DFT results

According to r2SCAN on HSE06 geometries, Ba on Hf's site in monoclinic HfO2 [P21/c] (charge -1, spin 1/2, about C1 symmetry, nucleus: Ba with 8 O at 2.38 to 3.27 Å, part of the defect, 4.43 Å from the atom with the most spin) (remark: this charge is never the stable one) has a ¹³⁷Ba nuclear quadrupole coupling constant of -120 MHz and a ∫(ρ↑ − ρ↓) dV over the atom's Voronoi cell of 0.024 electrons.